Simulation summary

According to Meep, on r2SCAN, fcc strontium has a WGP ER (λ = 193 nm) of -1.7 dB and a WGP transmittance at 193 nm of 11 %.